First-principles data

crystal & space group & method & result \\
\hline
tetragonal Rh$_4$Mg$_3$As & I4/mmm, #139 & r2SCAN & (ρλ)_max (worst transport axis) 24.8 ×10⁻¹⁶ Ω m² \\
ScTaB4 & Immm & r2SCAN & plasma frequency 4.53 eV; rms band velocity at the Fermi level 8.08 ×10⁵ m/s; interconnect figure of merit ρλ 20.1 ×10⁻¹⁶ Ω m²; minimum plasma frequency 4.44 eV; maximum Drude plasma frequency 4.64 eV; best-axis ρλ 19.4 ×10⁻¹⁶ Ω m² \\
rhombohedral SnNi$_8$La$_3$ & R3m, #160 & r2SCAN & magnetization M 0.06 μ_B/atom \\
AmP & Fm-3m & r2SCAN & plasma frequency 3.07 eV; rms band velocity at the Fermi level 2.58 ×10⁵ m/s; interconnect figure of merit ρλ 14.1 ×10⁻¹⁶ Ω m²; transport spin polarization 100 % \\
monoclinic Ti$_2$SrF$_{10}$ & C2/c, #15 & r2SCAN & cell volume per atom 12.8 A^3/atom \\
Nb5Cu4Ge4 & I4/m & r2SCAN & absorption cross section per particle volume (C$_{abs}$/V) for a small sphere immersed in water, 400 to 700 nm 12 μm²/μm³; absorption cross section per particle volume (C$_{abs}$/V) for a small sphere immersed in water, 700 to 1350 nm 4.5 μm²/μm³ \\
Ba2Pt3AuIn4 & P-4m2 & r2SCAN & (ρλ)_max (worst transport axis) 34.3 ×10⁻¹⁶ Ω m² \\
orthorhombic CoGdCsO$_3$ & Cmcm, #63 & r2SCAN+U shifted to the HSE06 gap & zero-frequency electronic refractive index 1.89; high-frequency dielectric constant 3.57; refractive index at a wavelength of 589 nm 1.94; long-wavelength Δn 0.108; Δn(589 nm) 0.145; lowest photon energy with direct absorption coefficient α$_{dir}$ ≥ 1 μm⁻¹ 2.55 eV \\
trigonal InCeSrBr$_6$ & P-31c, #163 & r2SCAN+U & magnetization M 0.11 μ_B/atom \\
orthorhombic Bi$_3$TiBa$_3$ & Cmce, #64 & r2SCAN+rVV10 & mean Bader charge on barium atoms 1.28 e; mean Bader charge on titanium atoms 1.10 e; mean Bader charge on bismuth atoms -1.65 e \\
orthorhombic RhNb$_6$Ta & Amm2, #38 & r2SCAN & imaginary dielectric function ε$_2$ (interband only) at 0.5 eV 82; imaginary dielectric function ε$_2$ (interband only) at 0.75 eV 54; imaginary dielectric function ε$_2$ (interband only) at 1 eV 49; imaginary dielectric function ε$_2$ (interband only) at 1.25 eV 45; imaginary dielectric function ε$_2$ (interband only) at 1.5 eV 37; imaginary dielectric function ε$_2$ (interband only) at 2 eV 29 \\
rhombohedral Li$_2$HfO$_6$H$_6$ & R-3, #148 & r2SCAN+rVV10 & distance between the nearest oxygen and hydrogen atoms 0.96 angstrom; distance between the nearest lithium and oxygen atoms 2.04 angstrom; distance between the nearest hafnium and oxygen atoms 2.06 angstrom \\
monoclinic CdPbCsCl$_5$ & C2/c, #15 & r2SCAN+rVV10 & distance between the nearest cadmium and chlorine atoms 2.47 angstrom; distance between the nearest lead and chlorine atoms 2.77 angstrom; distance between the nearest cesium and chlorine atoms 3.34 angstrom \\
hexagonal In$_{12}$Pt$_7$Ba$_2$ & P-6, #174 & r2SCAN & plasma frequency 3.56 eV; rms band velocity at the Fermi level 5.63 ×10⁵ m/s; interconnect figure of merit ρλ 23.0 ×10⁻¹⁶ Ω m²; minimum plasma frequency 2.42 eV; maximum Drude plasma frequency 5.13 eV; best-axis ρλ 11.7 ×10⁻¹⁶ Ω m² \\
K5Np2F12 & C2/m & r2SCAN & formation enthalpy -3.51 eV per atom \\
monoclinic Zn$_2$Ba$_3$Si$_4$ & C2/m, #12 & r2SCAN & Re ε$_r$ at 633 nm wavelength 8.4; imaginary part of the dielectric function at 633 nm 12 \\